Computed values

A (100) slab of Hf1 O2 (about 7 Å thick) was studied in PBEsol, where its calculated electronic band gap equals 3.60 eV.

Al3 As3 Ga2 P2 (Imm2, no. 44) was studied in HSE06+D3(BJ), where its calculated electronic band gap equals 2.01 eV.